Calculated properties

Task: estimate the revPBE result for orthorhombic Zn3S2Se (Imm2, no. 44) (under biaxial strain of -3% in the (010) plane, other dimensions fixed).
Answer: strain energy E_s 19.17 meV atom⁻¹ and direction-averaged in-plane stress σ_ip (positive for tension) -5.041 GPa

Q: What does MACE-MPA-0 (machine-learned potential) give for hexagonal Nb5N6 (P63/mcm, no. 193) (biaxially strained by -2.4% in the (10-10) plane)?
A: The strain energy E_s is 21.84 meV atom⁻¹ and the direction-averaged in-plane stress σ_ip (positive for tension) is -13.31 GPa.

Q: What does GFN1-xTB (tight binding) give for trigonal Ga4N3P (P3m1, no. 156) (biaxially strained by -4.5% in the (10-10) plane)?
A: The strain energy E_s is 33.43 meV atom⁻¹ and the direction-averaged in-plane stress σ_ip (positive for tension) is -7.990 GPa.

Task: estimate the SevenNet-0 (machine-learned potential) result for rhombohedral ordered FeSn0.25Si0.75 (R3, no. 146) (uniaxial ε_[0001] = +1%, ε_⊥ = 0).
Answer: strain energy E_s 0.913 meV atom⁻¹ and uniaxial stress σ (positive in tension) 2.298 GPa

Q: What does PBE give for orthorhombic In2GaAsSb2 (Imm2, no. 44) (uniaxial ε_[010] = +2.25%, ε_⊥ = 0)?
A: The strain energy E_s is 3.825 meV atom⁻¹ and the uniaxial stress σ (positive in tension) is 1.710 GPa.

Task: estimate the CHGNet 0.3.0+D3(BJ) (machine-learned potential) result for cubic perovskite CsCdF3 (Pm-3m) (+2.4% uniaxial strain along [001]).
Answer: strain energy E_s 2.170 meV atom⁻¹ and uniaxial stress σ (positive in tension) 1.567 GPa

Task: estimate the PET-OMAD-S (machine-learned potential) result for hexagonal HfW3C2 (P63/mmc, no. 194) (biaxially strained by +2% in the (0001) plane).
Answer: strain energy E_s 9.445 meV atom⁻¹ and direction-averaged in-plane stress σ_ip (positive for tension) 5.709 GPa

Task: estimate the CHGNet 0.3.0 (machine-learned potential) result for monoclinic Nb2TiVO8 (Cm, no. 8) (uniaxial ε_[001] = +1.5%, ε_⊥ = 0).
Answer: strain energy E_s 1.556 meV atom⁻¹ and uniaxial stress σ (positive in tension) 2.376 GPa

Q: What does PET-MAD-S 1.6 (machine-learned potential) give for trigonal CoNi2Si6 (P-3m1, no. 164) (biaxially strained by -0.75% in the (0001) plane)?
A: The strain energy E_s is 1.507 meV atom⁻¹ and the direction-averaged in-plane stress σ_ip (positive for tension) is -2.599 GPa.

Q: What does BLYP give for Li3N (P6/mmm) (+1% uniaxial strain along [0001])?
A: The strain energy E_s is 0.465 meV atom⁻¹ and the uniaxial stress σ (positive in tension) is 1.399 GPa.

Q: What does PET-MAD-S 1.6 (machine-learned potential) give for rhombohedral ordered Si0.5Ge0.5 (R-3m, no. 166) (uniaxial [11-20] strain of +2%)?
A: The strain energy E_s is 3.166 meV atom⁻¹ and the uniaxial stress σ (positive in tension) is 2.357 GPa.

Q: What does MACE-MPA-0 (machine-learned potential) give for orthorhombic Ag3Zn3CdSn (Pmm2, no. 25) (biaxially strained by +1.6% in the (100) plane)?
A: The strain energy E_s is 2.102 meV atom⁻¹ and the direction-averaged in-plane stress σ_ip (positive for tension) is 1.067 GPa.

Task: estimate the MACE-MPA-0 (machine-learned potential) result for rhombohedral ordered Ge1.5Si1.5N4 (R3, no. 146) (uniaxial [0001] strain of -0.75%).
Answer: strain energy E_s 0.724 meV atom⁻¹ and uniaxial stress σ (positive in tension) -2.911 GPa

Q: What does MACE-MPA-0 (machine-learned potential) give for rhombohedral ordered Sn0.25Ge0.75 (R3m, no. 160) (uniaxial [11-20] strain of -1%)?
A: The strain energy E_s is 0.602 meV atom⁻¹ and the uniaxial stress σ (positive in tension) is -0.738 GPa.

Q: What does SevenNet-0 (machine-learned potential) give for HfTiSi2 (Pmn21) (+1% uniaxial strain along [100])?
A: The strain energy E_s is 0.587 meV atom⁻¹ and the uniaxial stress σ (positive in tension) is 1.185 GPa.

Q: What does PET-MAD-S 1.6 (machine-learned potential) give for trigonal ordered HgS0.5Te0.5 (P3m1, no. 156) (biaxially strained by +1% in the (0001) plane)?
A: The strain energy E_s is 1.341 meV atom⁻¹ and the direction-averaged in-plane stress σ_ip (positive for tension) is 0.686 GPa.